When L12 Fe3Pt (space group Pm-3m) (transition: Curie) is calculated with PBE force theorem, Monte Carlo, the Curie temperature by the force theorem is 764 K. As measured, it has a Curie temperature of 430 K (Cu3Au type, ordered state).